CuAl5 in Pmmn, under 1.5 GPa pressure | LDA | DOS within ~0.4 eV of EF 0.391 states/eV per atom
ordered Hf0.5Zr0.5N in P4/mmm, under 3 GPa pressure | GGA-PBE | calculated energy gap 0.0 eV
KLaZr2O6 in I-42m | MACE-MPA-0 (machine-learned potential) (remark: without LO-TO splitting) | highest optical phonon frequency at Γ 724 cm^-1
IrCo3Si8 in R-3m, under 7.5 GPa pressure | GGA-PBE | mean atomic volume 13 Å^3/atom
ordered Cd0.5Zn0.5Se in P6_3mc, +3% (0001) biaxial strain, out-of-plane dimension fixed | Stillinger-Weber (force field) (remark: without LO-TO splitting) | highest optical phonon frequency at Γ 299 cm^-1
MgBr2, sheet | LDA | ionization potential 7.3 eV
SnGeSi4 in P3m1, [1-100] axis strained uniaxially by +0.75% | LDA | lowest optical-branch frequency at the BZ center (negative for an imaginary mode) 62.00 cm^-1
ZrTi5N6 in C2/m, -2% equibiaxial strain in (001) | PET-OMat-S (machine-learned potential) | mean atomic volume 10 Å^3/atom
Ni3Ga4 in C2/m, cell parameters taken from Ni3Al4 | WC | calculated energy gap 0.0 eV
GaNbC2 in P6_3mc, -1.5% equibiaxial strain in (11-20) | MACE-MPA-0 (machine-learned potential) (remark: doubtful: it relaxed to a cell whose proportions differ from the given one's by over 8%) | mean atomic volume 13 Å^3/atom
Fe2Co2Pd3Ni in P2/m, -1.6% biaxial strain in the (001) plane | WC | DOS within ~0.2 eV of EF 0.883 states/eV per atom | spin polarisation near the Fermi level -68.27 % | maximum spin magnetic moment on a single atom 2.930 μB
WSO6, sheet | GGA-PBEsol | lowest optical-branch frequency at the BZ center (negative for an imaginary mode) -548.1 cm^-1